Computed values

r2SCAN meta-GGA predicts that Co3Ge2Zr [C2/m, no. 12] has a shear modulus of 74 GPa and a Young's modulus of 191 GPa.